Computed values

BEEF-vdW gives PbSn2ZnSe3S (P1) (remark: doubtful: it includes the strain energy of another functional's geometry) a ΔE_mix vs. Cm PbSn₂ZnS₄ and Cm PbSn₂ZnSe₄ of 6.170 meV/atom. HSE06 predicts that triclinic PbSn₂ZnSe₂S₂ (P1, No. 1) (remark: doubtful: it includes the strain energy of another functional's geometry) has a ΔE_mix vs. Cm PbSn₂ZnS₄ and Cm PbSn₂ZnSe₄ of 3.467 meV/atom.